- monoclinic HfO2, Ba_Hf, charge -1, spin 1/2, about C1 symmetry, nucleus: Ba with 8 O at 2.38 to 3.27 Å, part of the defect, 4.43 Å from the atom with the most spin: r2SCAN on HSE06 geometries (remark: this charge is never the stable one; the isotropic part lacks core polarization) isotropic ¹³⁷Ba hyperfine coupling a 95.6 MHz, anisotropic ¹³⁷Ba hyperfine parameter b (A∥ = a + 2b) 30.4 MHz